First-principles data

Sr2RuCoO6 (C2/m), neutral Ru vacancy, 40-atom cell, from the pure elements by r2SCAN => defect formation energy 4.85 eV
BaMgGe (P2_13) by mBEEF (remark: doubtful: it includes the strain energy of another functional's geometry) => energy of formation -0.50 eV/atom
Zr3GeO8 (I-42m), titanium-on-zirconium substitution (4-fold site), 1-in-6 replacement by HSE06 (remark: doubtful: it includes the strain energy of another functional's geometry) => substitution energy 1.47 eV
MgCdSeTe (Cc), neutral Xe interstitial, 32-atom cell by HSE06 => largest shift of a host atom 1.864 Å
rock-salt ScSe (Fm-3m), N substituting for Se, 1 in 16 by SOGGA11 => density of states within about 0.4 eV of the Fermi level 0.606 states/eV per atom
MgCr5Se8 (I-4m2) by PBEsol => density of states within about 0.4 eV of the Fermi level 0.306 states/eV per atom, spin polarisation near the Fermi level 98.02 %, largest spin moment on one atom 3.478 μB
BaPt2Al2 (P4/nmm), (100) slab, 4.4-Å-thick slab by rev-vdW-DF2 => work function 3.27 eV
MnIrPt2 (P4/mmm), Ag substituting for Ir, 1 in 8 by r2SCAN => density of states within about 0.4 eV of the Fermi level 0.731 states/eV per atom, spin polarisation near the Fermi level 1.29 %, net spin moment of the cell 0.647 μB, largest spin moment on one atom 3.923 μB
Pt3Al (I4/mcm) by r2SCAN => lattice constant a 5.472 Å, lattice constant c 7.883 Å
ordered Ag2Al0.5Ga0.5BS4 (C2) by HSE06 => density 4.465 g/cm³, mean distance to the nearest neighbour 2.134 Å, lattice constant a 7.923 Å, lattice constant b 9.556 Å, lattice constant c 7.922 Å, β of the conventional cell 90.00 °
ordered Sc0.25Ga0.5Al0.25N (Amm2), selenium-on-nitrogen substitution (next to 1 Al, 2 Ga and 1 Sc), 1-in-16 replacement by PBEsol => substitution energy 2.97 eV
Ta4W5 (I4/mmm) by PBEsol => lowest optical phonon at the zone centre (negative if imaginary) 110.8 cm⁻¹